- H-covered 4H-SiC(0001) with one adatom bound to each topmost Si, etch step (*C)3Si• + CHF3(g) → (*C)3SiF + CHF2(g) (the dangling bond taking F from CHF3), lateral cell size: 0.98 nm²: HSE06-D3(BJ)//r2SCAN+rVV10 with a CCSD(T) cluster correction (remark: not checked against measurements; on the hexagonally stacked one of this polytype's two terraces) adsorption energy before reaction (negative if bound) -0.13 eV, reaction energy (from the separated reactants to the separated products) -1.24 eV, reaction energy (from the separated reactants to the adsorbed products, before desorption) -1.38 eV, desorption energy of the gaseous product 0.13 eV
- amorphous InGaO_x (In/Ga = 1/2), O atom (bonded to 1 In and 2 Ga; 2.75 Å from the defect) at an O vacancy holding one H (charge -1; as H on metal; the missing O was bonded to 1 In and 2 Ga; nearest metals Ga at 1.5 Å, In at 1.6 Å, Ga at 2.3 Å, Ga at 3.3 Å and In at 3.4 Å): LAK on r2SCAN geometries (remark: such values missed their lab check; a learned potential made the glass; metals trap two of the electrons, and in HSE06 such forms are almost never as stable as charge +1) quadrupole coupling C_Q of ¹⁷O 4.71 MHz
- sublimation Ga2(C5H10N)2(Me)4(s) → Ga2(C5H10N)2(Me)4(g) (C5H10N has SMILES [NH-]C1CCCC1), molecular crystal, space group P21, hypothetical packing copied from the Al analogue: rev-vdW-DF2 (remark: this method missed its lab check on differences between like compounds; probably too high, as the crystal has no thermal expansion or disorder) sublimation entropy at 298 K and 1 bar 249 J/(mol K)
- CH2N* → HCN* + H* on Al/Cu-terminated η2-CuAl(001) (axes b < c < a): rev-vdW-DF2 (remark: not checked against measurements) reaction energy (each species adsorbed separately) 0.61 eV
- gas-phase dissociative ionization e⁻ + Cu(MeCp)2 → Cu(MeCp)⁺ + MeCp + 2 e⁻: PBE0-D3(BJ)//ωB97X-D3(BJ) (remark: not checked against measurements) thermochemical threshold energy at 0 K 9.32 eV
- reaction Ni(iPr-amd)* → Ni(CH3CH(CH3)NC(CH3)NC(CH3)CH3)* + H* on Al-terminated NiAl(100), iPr-amd: N,N'-diisopropylacetamidinate: RPBE//rev-vdW-DF2 (remark: the barrier may be too low, as DFT didn't follow the whole path) activation barrier from the adsorbed reactant 0.70 eV
- clean Ta(110) surface, surface Ta atom (bonded to H and 10 Ta, and to C and Al of the adsorbate; level with the adsorbate-free surface's top heavy atom) beside reacted AlMe2(OiPr) (split into C5H12AlO (on Ta) and H (on Ta)), θ = 0.81 nm⁻²: r2SCAN+rVV10 (remark: other products may be lower) bond length Ta-H 2.02 Å, shortest bond length Ta-Ta 2.77 Å, longest bond length Ta-Ta 3.40 Å, bond length Ta-C (to the adsorbate) 2.27 Å, bond length Ta-Al (to the adsorbate) 2.64 Å
- SiCl3F(ads) → SiCl3(ads) + F(ads) on Ti5Si3(0001) with mixed Si/Ti termination: optB88-vdW//rev-vdW-DF2 (remark: the same calculation in rev-vdW-DF2 missed its lab check; the program warned about an electronic state; the barrier may be too low, as DFT didn't follow the whole path) activation barrier from the adsorbed reactant 0.35 eV, energy of the transition state relative to the gas-phase reactant -2.02 eV
- polar Pca2₁ Hf0.5Zr0.5O2 containing Ba on 3.12% of cation sites together with compensating O-site vacancies on 1.56% of O sites, (001)-oriented film at +1% epitaxial strain, biaxial, one Zr16Hf15BaO63 special quasirandom structure, uniform switching in which polar layers become spacers and vice versa: HSE06 on r2SCAN+rVV10 geometries calculated band gap (at the transition state) 5.2 eV
- surface reaction CH3CH2I* → CH2CH2I* + H* over Ir(111) in the presence of 3.1 adsorbed acac groups per nm², 1.61 nm² cell, acac: acetylacetonate: r2SCAN+rVV10//rev-vdW-DF2 (remark: the same calculation in rev-vdW-DF2 missed its lab check on clean surfaces' barriers; the layer has a lower arrangement that the search missed; the barrier may be too high, as the path starts above the reactants' lowest state; the layer rearranges into a higher form than its reference, and a lower one may exist; the search may have missed a lower arrangement of the layer; it binds differently on the clean surface; the clean surface's cell may differ in width) energy of the transition state less that on the clean surface, both relative to the gas 1.99 eV
- the reaction CF3C(O)2CC(CF3)O* → CF3C(O)CC(CF3)O* + O* on Rh(100): rev-vdW-DF2 (remark: not checked against measurements) reaction energy (each species adsorbed separately) -0.87 eV
- amorphous GaZnO_x (Ga/Zn = 1/5), O atom (bonded to 4 Zn; 3.13 Å from the defect) at an O vacancy holding one H (charge +1; as H on metal; the missing O was bonded to 1 Ga and 2 Zn; nearest metals Ga at 1.7 Å, Zn at 1.9 Å, Zn at 2.1 Å, Ga at 3.2 Å and Zn at 3.2 Å): r²SCAN (remark: such values missed their lab check; a learned potential made the glass) quadrupole coupling C_Q of ¹⁷O -1.32 MHz, field-gradient asymmetry η 0.27
- polar orthorhombic (Pca21) HfO2 with La on 6.25% of the cation sites and compensating vacancies on 1.56% of the O sites, (001) film at -1% biaxial strain, one quasi-random Hf30La2O63 cell, uniform polarization reversal with the polar and spacer layers swapping roles: LDA (remark: the same calculation in r2SCAN+rVV10 missed its lab check; real films switch at far lower fields) intrinsic coercive field from the path's steepest slope (forward) 14.1 MV/cm, intrinsic coercive field from the path's steepest slope (backward) 7.4 MV/cm
- p(2×2)-reconstructed Si(100) slab (initially adsorbate-free, tilted dimers) with H added at a surface density of 6.8 nm⁻², recoil ejection of SiH from the surface, outward momentum normal to the surface imparted to the entire SiH moiety, attached via 3 Si–Si bonds with its Si lying 1.40 Å beneath the topmost atom, 1.18 nm² simulation cell, 0 K: r²SCAN (remark: this method missed its lab check on differences between elements' cohesive energies) frozen-atom removal energy (to take neutral SiH far away with every atom frozen) 7.10 eV
- H interstitial in amorphous SnO2, model 1 (156 atoms/cell), Fermi level at EC, reservoir ½H2: DD-PBE0 (remark: a learned potential made the glass; not checked against measurements; includes a lasting rearrangement of the glass) formation energy at the most stable site (charge -1, as a hydroxyl beside two trapped electrons) -0.98 eV
- [Ca(HSO4)(H2O)7]⁺ cation in water, square antiprismatic, singlet, ligand bound by 1 sulfuryl O, protonated at sulfuryl O; ligand, in any protonation state: sulfate: ωB97M-V/SMD//B3LYP-D4 with 12 explicit outer waters total intrinsic atomic orbital charge on the outer waters 0.40 e
- nitrogen on the oxygen site near the interface of a-Al2O3 on a-InGaZnO4, 1.8 Å into the amorphous InGaZnO4 from interface 2, at a site bonded to 2 In + 2 Zn, Fermi level at the VBM of amorphous InGaZnO4, against N2 molecules and O2 molecules: r²SCAN (remark: one site in one model; not checked against measurements) formation energy (charge +1) 4.26 eV, formation energy (charge 0) 4.80 eV, formation energy (charge -1) 5.62 eV
- hydroxylated α-Al2O3 (0001) facet with bridge-bonded OH at a surface concentration of 15.3/nm², C atom (in a molecule with no bond to the surface; bonded to H, 2 C and Ru; C-C 1.43 to 1.52 Å, C-Ru 2.16 Å; one of 4 alike) of intact adsorbed (benzene)(1,3-cyclohexadiene)ruthenium, θ = 0.73 nm⁻²: r2SCAN ΔSCF on r2SCAN+rVV10 geometries (remark: its lab check passed, but had no case like this) core-level C 1s binding energy (from the vacuum level of the adsorbate-free surface, calibrated to one measured line) 288.30 eV
- amorphous In-Ga-Zn oxide (In:Ga:Zn = 5:1:6), O atom (bonded to 3 In and 2 Zn; 2.87 Å from the defect) at an O vacancy (charge 0; the missing O was bonded to 1 In, 1 Ga and 2 Zn; nearest metals Ga at 1.4 Å, Zn at 1.6 Å, Zn at 1.7 Å, In at 2.7 Å and Zn at 3.3 Å): r²SCAN (remark: such values missed their lab check; a learned potential made the glass) quadrupole coupling C_Q of ¹⁷O 3.08 MHz, field-gradient asymmetry η 0.23
- zinc telluride in F-43m, cleavage along the (111) plane, cleaved between atomic layers 2.65 Å apart, one surface Zn-terminated and the other Te-terminated: r²SCAN traction (at a rigid opening of 1.05 Å) 9.17 GPa, traction (at a rigid opening of 1.4 Å) 7.30 GPa, traction (at a rigid opening of 1.9 Å) 4.57 GPa, traction (at a rigid opening of 2.6 Å) 2.02 GPa, traction (at a rigid opening of 3.6 Å) 0.59 GPa
- initially unpassivated copper (100) surface with fluorine adsorbed to an areal density of 15.8 atoms/nm², reaction F(g) → F(surface), in-plane supercell area: 1.01 nm2: rev-vdW-DF2//r2SCAN+rVV10 (remark: r2SCAN+rVV10 missed its lab check; a rebuilt layer, which a real surface needn't reach) mean reaction energy (from zero up to this coverage) -3.80 eV
- a-InGaZnO (In:Ga:Zn = 3:1:1), O atom (neighbours Ga at 1.98 Å (which has 4 O), In at 2.05 Å (4 O), In at 2.06 Å (5 O), Zn at 2.11 Å (4 O); 1.87 Å from the defect) at an O vacancy (charge +2; the missing O was bonded to 3 In and 1 Zn; nearest metals Zn at 2.1 Å, In at 2.3 Å, In at 2.4 Å, In at 2.6 Å and Ga at 3.8 Å): HSE06 on r2SCAN geometries (remark: such values missed their lab check; a learned potential made the glass) quadrupole coupling C_Q of ¹⁷O -2.28 MHz, field-gradient asymmetry η 0.58
- baddeleyite (zirconia), Cr_Zr defect, charge 0, spin 1, about C1 symmetry, nucleus: O with 3 Zr at 2.06 to 2.15 Å, 2.8 Å from the atom with the most spin: HSE06 isotropic ¹⁷O hyperfine coupling a -2.42 MHz, axial ¹⁷O hyperfine coupling b (A∥ = a + 2b) -1.08 MHz, quadrupole coupling eQVzz/h of ¹⁷O 2.03 MHz, field-gradient asymmetry η 0.29, net spin on the atom (in its Voronoi cell) 0.008 electrons, net s spin on the atom (in its PAW sphere) 0.001 electrons
- second intermediate in the aqueous cleavage of the Si-O bond of SiF-O at a corner of the prism Si6O9, on the edge between its two triangles, whose other corners bear H (a cluster model of SiO2) by water, 3 further explicit waters, in pure water, associative path; at this point: adduct: ωB97M-V/SMD//B3LYP-D4 Si-O Wiberg bond order (bond to the leaving group) 0.64, intrinsic atomic orbital charge on the central Si 1.91 e, intrinsic atomic orbital charge on the leaving O -1.01 e
- ferroelectric orthorhombic hafnium oxide, Y_Hf–H_i, charge +1, spin 1/2, about C1 symmetry, nucleus: H with 1 O at 0.97 Å, 2 Hf at 2.42 Å and 1 Y at 2.75 Å, part of the defect, 2.98 Å from the atom with the most spin: HSE06 (remark: the electron may be partly the host's own) principal ¹H hyperfine value (smallest in size) -1.44 MHz, principal ¹H hyperfine value (middle in size) -3.37 MHz, principal ¹H hyperfine value (largest in size) 4.60 MHz
- TiO2(101) (anatase, clean surface), O atom (bonded to H and O, and to Ti of the surface; donating an H bond to O) of intact adsorbed H2O2, θ = 0.86 nm⁻²: r2SCAN ΔSCF on r2SCAN+rVV10 geometries (remark: less sure, as electrons probably drifted into a level that the hole pulls down) core-level O 1s binding energy (from the vacuum level of the adsorbate-free surface, calibrated to one measured line) 539.88 eV, core-level O 1s binding-energy shift (relative to the substrate's own line) 4.30 eV, final-state (screening) part of the O 1s shift (relative to the substrate's own line) 2.01 eV
- a free-standing (110) film of 6 cation layers cut from tetragonal (P42/nmc) Hf0.5Zr0.5O2, indexed on a 3.6 × 3.6 × 5.2 Å cell, Hf and Zr in alternate planes, with 1 × (O replaced by 2 Cl) on each face per 26 Å² cell: LDA on r2SCAN+rVV10 geometries (remark: not checked against measurements; the film left that phase as it relaxed, and what it became depends on the search) excess energy per surface area (mean of both faces, relative to the crystal and free HCl and H2O at 0 K) 0.781 J/m², energy relative to the bulk monoclinic (P21/c) phase and free HCl and H2O at 0 K 297.6 meV per cation, magnitude of the difference between its faces' vacuum levels 0.10 eV
- reaction Hf(CH3O)(MeCp)2(NH)* → Hf(CH3OH)(MeCp)2N* on Hf/N-terminated HfN(100): RPBE//rev-vdW-DF2 (remark: this method puts whole depositions too far uphill) reaction energy (each species adsorbed separately) 1.71 eV
- binding of C6H4O2²⁻ to [Fe(C6H4O2)(H2O)4] in water to give [Fe(C6H4O2)2(H2O)]²⁻ and 3 H2O, ligand, in any protonation state: catecholate: PBE0-D3(BJ)/SMD//B3LYP-D4 with 12 explicit outer waters (remark: the same calculation in ωB97M-V/SMD missed its lab check; the method's mean absolute error on like measurements is 3.3 log units) log10 of the binding constant at 25 °C 6.5
- nickel monosilicide in Pnma, diffusion of interstitial P, resting state: P_Si + kicked-out Si: RPBE on rescaled r2SCAN geometries (remark: not checked against measurements; the lowest interstitial has a host atom off its site, which may take a high barrier to reach; in the undisturbed crystal it would dissolve less, bind to vacancies much more strongly and perhaps move faster; reaching this path from the most stable site may cost more) migration barrier for diffusion within the (001) plane (without zero-point energy) 1.63 eV, migration barrier for diffusion within the (001) plane (with zero-point energy from r2SCAN) 1.62 eV
- TaSi2 in P6222, Y migration by the vacancy mechanism, on Ta's site, paired with a vacancy of Ta: optB86b-vdW on r2SCAN geometries (remark: not checked against measurements; an upper bound; activation energies built on it missed their lab check) migration barrier (along [001]) 5.59 eV, upper bound on the migration barrier (in all three dimensions) 5.60 eV, top of the highest hop in which the guest moves (above the lowest guest-vacancy pair) 4.96 eV
- amorphous GaZnO_x (Ga/Zn = 1/1), 21 non-hydroxyl O atoms (those within 4 Å of the defect) at an O vacancy holding two H (charge +2; as one H on metal and a hydroxyl; the missing O was bonded to 2 Ga and 1 Zn; nearest metals Ga at 1.7 Å, Ga at 1.9 Å, Zn at 2.3 Å, Zn at 2.7 Å and Ga at 3.4 Å): r²SCAN (remark: not checked against measurements; a learned potential made the glass; without the cell's charged background, about 0.2 eV higher per unit of positive charge) mean initial-state O 1s binding-energy shift (relative to the same atoms without the defect) 0.17 eV